Simulation summary

Crystal; Space group; Method; Mean Bader charge (La) [e]; Mean Bader charge (Ir) [e]; Mean Bader charge (Pt) [e]
Pt₂IrLa₃; #12; r2SCAN; 1.45; -1.51; -1.43